gaseous SiH(NEt2)2⁻ (singlet, anion of: bis(diethylamido)hydridosilicon) was studied in ωB97X-D3(BJ), where its Si(center)–H(ligand) distance equals 1.548 Å, its Si(center)–N(ligand) distance equals 1.818 Å, its H-Si-N bond angle (min.) equals 94 °, its largest angle subtended at Si by H and N equals 95 ° and its N–Si–N angle equals 108 °. Within ωB97X-D3(BJ), the reactant complex of the gas-phase ligand exchange SiH3N(CH3)2 + Al(CH3)3 → SiH2(CH3)(N(CH3)2) + AlH(CH3)2 (calculated as a singlet) is found to have a d(Si–H) for the bond broken by the reaction of 1.48 Å, a Mayer bond order of the Si–H bond broken in the reaction of 0.96, a d(Al–C) for the bond broken by the reaction of 1.98 Å, a Mayer bond order of the Al–C bond broken in the reaction of 1.03, a Si–C distance (bond formed in the reaction) of 3.30 Å and a Mayer bond index of the Si-C bond that the reaction creates of 0.04. the gas-phase ligand exchange SiHCl3 + Al(N(CH3)2)3 → SiCl3N(CH3)2 + AlH(N(CH3)2)2 was studied in ωB97X-D3(BJ), where its distance between the Si and H atoms of the reacting bond in the first reactant equals 1.47 Å, its first-reactant Mayer bond order for the Si–H bond that undergoes reaction equals 0.94, its Hirshfeld charge q_Si in reactant 1 equals 0.35 e, its R_Al–N (reacting bond in reactant 2) equals 1.78 Å, its Al–N Mayer bond order in the second reactant (reacting bond) equals 1.11 and its Hirshfeld partial charge on the Al atom of the second reactant equals 0.58 e. Within ωB97X-D3(BJ), the reactant complex of the gas-phase ligand exchange SiH3N(CH3)2 + Zn(C2H5)2 → SiH2(CH2CH3)(N(CH3)2) + ZnH(C2H5) (calculated as a singlet) is found to have a d(Si–H) for the bond broken by the reaction of 1.48 Å, a Mayer bond order of the Si–H bond broken in the reaction of 0.95, a d(Zn–C) for the bond broken by the reaction of 1.98 Å, a Mayer bond order of the Zn–C bond broken in the reaction of 0.96, a Si–C distance (bond formed in the reaction) of 3.44 Å and a Mayer bond index of the Si-C bond that the reaction creates of 0.03. Within ωB97X-D3(BJ), gaseous SiHCl3⁺ (doublet, cation of: trichlorosilane (TCS)) is found to have a distance between the silicon and hydrogen atoms of 1.458 Å, a minimum Si–Cl distance between central atom and ligand of 1.962 Å, a longest centre–ligand distance r_max(Si–Cl) of 2.088 Å, a minimum Cl-Si-Cl angle of 78 °, a largest ∠Cl–Si–Cl of 114 ° and a Cl-Si-H bond angle (min.) of 112 °. gaseous SiH2FI⁻ (doublet, anion of: fluoroiodosilane) was studied in ωB97X-D3(BJ), where its Si(center)–H(ligand) distance equals 1.497 Å, its distance between the silicon and fluorine atoms equals 1.684 Å, its distance between the silicon and iodine atoms equals 2.841 Å, its θ(F–Si–H) equals 100 °, its θ(F–Si–I) equals 162 ° and its H–Si–H angle equals 108 °. gaseous Si2H5 (name: disilanyl radical) was studied in ωB97X-D3(BJ), where its Si(center)–H(ligand) distance equals 1.486 Å, its distance between the Si atoms equals 2.317 Å, its H-Si-H angle (at the central atom) equals 110 degrees and its H-Si-Si angle (at the central atom) equals 114 degrees. Within B3LYP-D4/C-PCM, the intermediate in the aqueous oxidation of the Si-H bond of Si(OH)2F-H by HO2⁻ (3 further explicit waters, etchant at 1 mol/L, multistep oxidation; at this point: adduct) is found to have a d(Si–H) for the bond to the leaving group of 1.491 Å. gaseous SiH3(NsBu2) (name: (di-sec-butylamino)silane (DSBAS)) was studied in ωB97X-D3(BJ), where its Si(center)–H(ligand) distance equals 1.487 Å, its distance between the silicon and nitrogen atoms equals 1.716 Å, its minimum H-Si-H angle equals 107 °, its largest ∠H–Si–H equals 110 °, its H-Si-N bond angle (min.) equals 108 ° and its largest angle subtended at Si by H and N equals 115 °. the second transition state in the aqueous cleavage of the Si-H bond of SiH(SiH3)2-H (a cluster model of silicon) by OH⁻ (1 further explicit water, etchant at 1 mol/L, associative path; at this point: Si-H breaks and H transfer) was studied in B3LYP-D4/C-PCM, where its d(Si–H) for the bond to the leaving group equals 2.553 Å and its imaginary-mode frequency νi (magnitude) equals 197 cm-1. gaseous SiH2Me2 was studied in PBE0-D3(BJ), where its coordination bond length Si-H, central atom to ligand equals 1.491 Å, its coordination bond length Si-C, central atom to ligand equals 1.871 Å, its intrinsic atomic orbital (IAO) charge of the central Si atom equals 0.84 e and its QTAIM charge on the central Si equals 2.77 e. Within ωB97X-D3(BJ), gaseous SiH(NsBu2) (name: (di-sec-butylamido)hydridosilicon) is found to have a Si(center)–H(ligand) distance of 1.528 Å, a distance between the silicon and nitrogen atoms of 1.706 Å and a θ(H–Si–N) of 97 °. the first transition state in the aqueous cleavage of the Si-H bond of SiH(SiH3)2-H (a cluster model of silicon) by HF with acetic acid (3 further explicit waters, etchant at 1 mol/L, its parts already together, associative path; at this point: Si-F forms and 3 H transfers) was studied in B3LYP-D4/C-PCM, where its d(Si–H) for the bond to the leaving group equals 1.582 Å, its imaginary-mode frequency νi (magnitude) equals 313 cm-1, its d(Si–F) of the forming bond equals 1.942 Å and its entering group–reaction centre–leaving group angle equals 178 °. Within B3LYP-D4/C-PCM, the first transition state in the aqueous cleavage of the Si-H bond of Si(OSiH3)3-H (a cluster model of silicon's native oxide) by HF (3 further explicit waters, etchant at 1 mol/L, associative path; at this point: Si-F forms and H transfer) is found to have a d(Si–H) for the bond to the leaving group of 1.465 Å, an imaginary-mode frequency νi (magnitude) of 146 cm-1, a d(Si–F) of the forming bond of 2.080 Å and an entering group–reaction centre–leaving group angle of 79 °. Within ωB97X-D3(BJ), gaseous SiH2(NMe2)⁺ (singlet, cation of: (dimethylamido)dihydridosilicon) is found to have a Si(center)–H(ligand) distance of 1.465 Å, a distance between the silicon and nitrogen atoms of 1.635 Å, a H–Si–H angle of 124 ° and a θ(H–Si–N) of 118 °. the oxidative addition reaction RhCl3 + SiH4 → RhH(SiH3)Cl3 in the gas phase was studied in ωB97X-D3(BJ), where its R_Si–H (reacting bond in reactant 2) equals 1.48 Å, its Si–H Mayer bond order in the second reactant (reacting bond) equals 0.96 and its Hirshfeld partial charge on the Si atom of the second reactant equals 0.29 e.